First-principles data

Crystal & Symmetry & Functional & Energy of formation [eV/atom] & expt. \\
\hline
tetragonal LiAg2 & I4/mmm, No. 139 & r2SCAN & -0.1 & - \\
tetragonal Fe8N & I4/mmm, No. 139 & PBE & 0.0 & Fe8N (phase not stated): formation enthalpy -11.286 kJ/mol (298 K) \\
cubic Fe3Ru4Ge & Im-3m, No. 229 & r2SCAN & -0.1 & - \\
monoclinic Lu2OBrCl5 & Cm, No. 8 & r2SCAN+D4 & -2.3 & - \\